DFT results

[r2SCAN+rVV10] Ge8S3Se5 (space group P1), neutral O interstitial, 32-atom cell: largest shift of a host atom = 0.630 Å
[AM05] Ru3Co3Ge2Si4 (space group Amm2, orthorhombic): density of states within about 0.4 eV of the Fermi level = 0.596 states/eV per atom, spin polarisation near the Fermi level = 0.30 %, largest spin moment on one atom = 0.626 μB
[r2SCAN] LaAuO (space group R-3m), (11-20) surface, 6.1 Å film: surface energy = 0.75 J/m2
[PBEsol] FeIr3 (space group Pm-3m, cubic), Al dopant on a Fe site (AlFe), 1 in 8 (remark: doubtful): density of states within about 0.4 eV of the Fermi level = 1.119 states/eV per atom, spin polarisation near the Fermi level = 7.01 %, net spin moment of the cell = 2.184 μB, largest spin moment on one atom = 2.303 μB
[r2SCAN+D3(BJ)-ATM] RbTlBr3 (space group R-3), Hg substituting for Tl (site 1 of 2), 1 in 6 (remark: doubtful): substitution energy = 1.01 eV
[r2SCAN] Rb2Mn3S4 (space group C2/m, monoclinic), neutral Mn vacancy (VMn) (site 1 of 2), 36-atom cell, from the pure elements (remark: not the ground state; doubtful: it includes the strain energy of another functional's geometry): formation energy = 2.58 eV
[r2SCAN] AgCu7 (space group Cmmm), Au substituting for Ag, 1 in 4: lattice constant a = 5.204 Å, lattice constant b = 10.39 Å, lattice constant c = 3.615 Å, mean distance from the doped site to its 12 nearest neighbours = 2.626 Å, change in volume per atom = 0.147 %
[HSE06] Ir2Zn2B (100) surface (space group P4/mbm, tetragonal), 5.7 Å film (remark: doubtful: it includes the strain energy of another functional's geometry): surface energy = 2.34 J/m2